Simulation summary

Sr₂HfSnO₆ [I4/m] by PBEsol (remark: doubtful) → harmonic mean of the directional hole effective masses 2.191 m0